DFT results

## Rb2Tb2NpS6 (C2/m)
r2SCAN+rVV10 results
volume: 29.4 Å³/atom

## Na2CuRhF8 (P-1, triclinic)
DFT (r2SCAN) results
distance to the next valence band of its spin: 0.12 eV